Calculated properties

We ran GGA-PBEsol on LaKSeTe in R3m and found that its volume per atom is 34.4 A^3/atom. We ran GGA-PBEsol on B2Sc3N4P in I-4m2, #119 (with the lattice vectors of B2Al3N4P) and found that its computed energy band gap is 0.00 eV. We ran r²SCAN on In5N2Sb3 in Imm2, #44 ([010] axis strained uniaxially by +1.6%) and found that its density of states N(E) averaged over approximately EF ± 0.2 eV is 0.244 states/eV per atom, its E_strain is 1.606 meV per atom and its uniaxial stress (tension positive) is 1.486 GPa. When CdHg3Zn3Se7 in R3m is calculated with r²SCAN, the median of the energy distribution of optical transitions is 4.124 eV.